Simulation summary

hybrid DFT (HSE06) run on CrRhNi6 [P-6m2], Pd substituting for Ni (site 1 of 2), 1 in 18 (remark: doubtful: the cell isn't fully relaxed) finished: density of states within about 0.4 eV of the Fermi level = 0.316 states/eV per atom, spin polarisation near the Fermi level = -11.06 %, net spin moment of the cell = 32.48 μB, largest spin moment on one atom = 3.713 μB